Computed values

| Compound | System | Functional | Remark | Segregation energy from its most stable site in bulk Ru (negative if bound) [eV] |
|---|---|---|---|---|
| C atom in an interstitial site of the asymmetric 86° (8 -9 1 5)/(4 -3 -1 -15) GB in hcp Ru | ML-potential energy ranking 2 of 84 (1 = lowest energy), solute loading 0.97 atoms per nm² | r2SCAN | not checked against measurements | -1.48 |